According to GGA-PBE, MoNb$_3$Si$_8$ [P2/m] has a mean distance from the Nb site to its 10 nearest neighbours of 2.693 Å. According to r²SCAN, NbVSi$_4$ [C2/m] has a mean distance from the Nb site to its 10 nearest neighbours of 2.670 Å. According to r²SCAN, NbTiGe$_2$Si$_2$ [C2] has a mean distance from the Nb site to its 10 nearest neighbours of 2.749 Å.